rhombohedral TiAlGa2O6 (R3) by RPBE (remark: doubtful: it includes the strain energy of another functional's geometry) -> TiAl3O6–TiGa3O6 mixing energy (R3 endmembers as reference) 7.018 meV atom⁻¹